First-principles data

PtNiGe2 (010) [P21/c], t_film = 14.8 Å by PBEsol -> average nearest-neighbor distance 2.387 angstrom, film thickness measured between the outermost atomic centers 13.88 angstrom, shortest interatomic contact 2.298 angstrom